| formula | space group | theory | remark | enthalpy of formation [eV atom⁻¹] |
|---|---|---|---|---|
| orthorhombic Y$_2$Sc$_2$GaN$_5$ | Immm, #71 | optB86b-vdW | doubtful: it includes the strain energy of another functional's geometry | -1.56 |
| cubic Sr$_3$MgN | Pm-3m, #221 | SOGGA | - | -0.32 |
| orthorhombic Sc$_3$CuGa$_2$AlGe$_2$ | Amm2, #38 | DFT-LDA | doubtful: it includes the strain energy of another functional's geometry | -0.68 |
| hexagonal TaMoCo$_6$ | P-6m2, #187 | r2SCAN meta-GGA | - | 0.03 |
| hexagonal Sc$_2$TeSeH$_2$ | P-6m2, #187 | r2SCAN meta-GGA | - | -1.24 |
| tetragonal LuSi$_2$NbO$_8$ | I-4, #82 | DFT (PBEsol) | - | -2.94 |
| orthorhombic CdHgZn$_3$S$_5$ | Imm2, #44 | AM05 | doubtful: it includes the strain energy of another functional's geometry | -0.58 |
| Heusler FeCo$_2$In | - | RPA@PBEsol | doubtful: it includes the strain energy of another functional's geometry | 0.00 |
| rhombohedral SiGe$_7$ | R3, #146 | HSE06 hybrid DFT | - | 0.18 |
| Ca3In2Al | Cmmm | PET-MAD-S 1.6 (machine-learned potential) | - | -0.44 |
| orthorhombic CsNa$_2$SbSe$_2$S$_2$ | Fmm2, #42 | r2SCAN meta-GGA | - | -0.99 |
| monoclinic HfTiGe$_2$Si$_2$ | C2, #5 | rSCAN | doubtful: it includes the strain energy of another functional's geometry | -0.42 |
| LaRuP | P63/mmc | SevenNet-0 (machine-learned potential) | - | -0.93 |
| trigonal GaAl$_3$N$_2$P$_2$ | P3m1, #156 | r2SCAN+SOC | - | -0.63 |
| monoclinic Ag$_2$HgGaF$_6$ | C2/m, #12 | DFT-LDA | doubtful: it includes the strain energy of another functional's geometry | -1.74 |
| RbCuZnSe2 | Cmme | PET-MAD-S 1.6 (machine-learned potential) | - | -0.84 |
| tetragonal NbAuAl | I4mm, #107 | HSE06 hybrid DFT | doubtful: it includes the strain energy of another functional's geometry | -0.34 |
| tetragonal HfTiWSn | P4mm, #99 | DFT-LDA | doubtful: it includes the strain energy of another functional's geometry | -0.24 |
| triclinic SbClBr$_2$ | P1, #1 | PET-MAD-S 1.6+D3(BJ) (machine-learned potential) | - | -0.93 |
| BaPt4Al | F-43m | HSE06 hybrid DFT | - | -0.56 |
| tetragonal RuRhAu$_2$ | I-4m2, #119 | RPA@r2SCAN | - | 0.30 |
| monoclinic MgCdZn$_3$SSe$_4$ | Cm, #8 | r2SCAN meta-GGA | - | -0.96 |
| tetragonal PdNi$_2$Ga | P4/mmm, #123 | MACE-MPA-0 (machine-learned potential) | - | -0.32 |
| orthorhombic ZrTiSi$_4$ | Amm2, #38 | LAK | - | -0.48 |
| orthorhombic ScBiOS$_2$ | Ima2, #46 | BLYP | - | -1.55 |
| MgZrTiO5 | Cmc21 | r2SCAN meta-GGA | - | -3.37 |
| chalcopyrite silver aluminium selenide | - | DFT-LDA | - | -0.58 |
| rhombohedral CdTl$_4$Sb$_4$Se | R3m, #160 | LAK | doubtful: it includes the strain energy of another functional's geometry | -0.03 |
| NbV3O10 | Pm | r2SCAN+D3(BJ) | - | -2.54 |
| rhombohedral Ga$_2$Al$_2$BAs$_5$ | R3m, #160 | PET-OMAD-S (machine-learned potential) | - | -0.17 |
| tetragonal CaScPt$_2$Al | I-4m2, #119 | HSE06 hybrid DFT | doubtful: it includes the strain energy of another functional's geometry | -1.13 |
| monoclinic BaYZn$_3$Ag | Cc, #9 | r2SCAN meta-GGA | - | -0.24 |